Task: estimate the HSE06 hybrid DFT result for near-interfacial V_O in an amorphous Al₂O₃/InGaZnO₄ bilayer, both layers amorphous (z = 1.2 Å into amorphous Al₂O₃, with z = 0 at interface 1) (remark: one site in one model; a metastable level; includes a wider rearrangement of the stack; this method missed its lab check).
Answer: thermodynamic charge-state transition energy (+1/0) measured from the valence band top of amorphous InGaZnO₄ 2.37 eV

Q: What does HSE06 hybrid DFT give for an O vacancy near the interface of amorphous SiO2 on amorphous InGaZnO4 (1.3 Å into the amorphous InGaZnO4 from interface 1) (remark: one site in one model; a metastable level; the glass itself may hold the carrier; this method missed its lab check)?
A: The thermodynamic charge-state transition energy (+1/0) measured from the valence band top of amorphous InGaZnO₄ is 2.14 eV.

Q: What does HISS give for an O vacancy near the interface of amorphous HfO2 on amorphous InGaZnO4 (1.8 Å into the amorphous HfO2 from interface 1, at a site bonded to 3 Hf) (remark: one site in one model; one charge is only metastable; a charge may be bound only by the small cell; a lower structure may be missing; the same calculation in HSE06 missed its lab check)?
A: The thermodynamic charge-state transition energy (+2/0) measured from the valence band top of amorphous InGaZnO₄ is 4.67 eV.